Simulation summary

Compound  Case  Theory  Remark  Electromechanical coupling factor kt² [%]
wurtzite Al0.67Sc0.33N with Mg on 2.08% of the cation sites and Si on 2.08% of the cation sites  stress-free, one quasi-random Al30Sc16SiMgN48 cell  r²SCAN  the same calculation in r2SCAN+rVV10 missed its lab check  19.2
wurtzite ZnS with Ca on 4.17% of the cation sites  stress-free, one quasi-random Zn46Ca2S48 cell  r²SCAN  not checked against measurements  0.7